Within DFT (PBEsol), GaIn2Pb5Tl2 [P4/mmm] is found to have a modulus of elasticity in shear of 9 GPa and an E-modulus of 25 GPa.
Co2As [Amm2] was studied in r2SCAN meta-GGA, where its modulus of elasticity in shear equals 71 GPa and its E-modulus equals 187 GPa.
K3MoO4 [P21/c] was studied in r²SCAN+U, where its modulus of elasticity in shear equals 10 GPa and its E-modulus equals 28 GPa.
CuLiTe [F-43m] was studied in r2SCAN meta-GGA, where its modulus of elasticity in shear equals 34 GPa and its E-modulus equals 86 GPa.
Within r2SCAN meta-GGA, Ag3CdGa2 [P-62m] is found to have a modulus of elasticity in shear of 26 GPa and an E-modulus of 71 GPa.
Within r2SCAN meta-GGA, AuCaNbO6Ti [R3] is found to have a modulus of elasticity in shear of 38 GPa and an E-modulus of 106 GPa.
Within r2SCAN meta-GGA, half-Heusler CuMgSn is found to have a modulus of elasticity in shear of 39 GPa and an E-modulus of 100 GPa.
Within r²SCAN+U, CrMg2O8Ti2 [P21/c] is found to have a modulus of elasticity in shear of 96 GPa and an E-modulus of 245 GPa.
Within r2SCAN meta-GGA, NOY2 [I41/amd] is found to have a modulus of elasticity in shear of 115 GPa and an E-modulus of 281 GPa.
rhombohedral K2Sn2O3 [R-3m] was studied in r²SCAN+rVV10, where its modulus of elasticity in shear equals 26 GPa and its E-modulus equals 63 GPa.
S2SnTa [P63/mmc] was studied in r2SCAN meta-GGA, where its modulus of elasticity in shear equals 34 GPa and its E-modulus equals 89 GPa.
CdGeRb2Te6Zn2 [C2/c] was studied in r2SCAN meta-GGA, where its modulus of elasticity in shear equals 9 GPa and its E-modulus equals 23 GPa.
Within r2SCAN meta-GGA, AlReSi [P4/nmm] is found to have a modulus of elasticity in shear of 182 GPa and an E-modulus of 430 GPa.
Within r²SCAN+rVV10, Li2HgSiSe4 [I-42m] is found to have a modulus of elasticity in shear of 16 GPa and an E-modulus of 42 GPa.
Within r²SCAN+rVV10, Ba2Ge4Se7Te3 [Cc] is found to have a modulus of elasticity in shear of 15 GPa and an E-modulus of 37 GPa.
Within r2SCAN meta-GGA, Hf4NiPt3 [Pmm2] is found to have a modulus of elasticity in shear of 57 GPa and an E-modulus of 155 GPa.
Within r²SCAN+rVV10, As2BaBe2 [I4/mmm] is found to have a modulus of elasticity in shear of 44 GPa and an E-modulus of 108 GPa.
Within r2SCAN meta-GGA, BNi6Si2 [P-62m] is found to have a modulus of elasticity in shear of 87 GPa and an E-modulus of 233 GPa.
Within r2SCAN meta-GGA, BH3Pd4 [Pbam] is found to have a modulus of elasticity in shear of 20 GPa and an E-modulus of 58 GPa.
Sb3ScTe6 [R-3m] was studied in r²SCAN+D4, where its modulus of elasticity in shear equals 18 GPa and its E-modulus equals 44 GPa.
Within r²SCAN+rVV10, LiCuAs3P [P21] is found to have a modulus of elasticity in shear of 31 GPa and an E-modulus of 81 GPa.
Within r²SCAN+rVV10, Ta3S2 [Aem2] is found to have a modulus of elasticity in shear of 79 GPa and an E-modulus of 199 GPa.
As3Cd3Hg3Se12SnTl [P1] was studied in r²SCAN+rVV10, where its modulus of elasticity in shear equals 8 GPa and its E-modulus equals 21 GPa.
Within r²SCAN+D4, HfSi2Te2Ti [P4mm] is found to have a modulus of elasticity in shear of 39 GPa and an E-modulus of 92 GPa.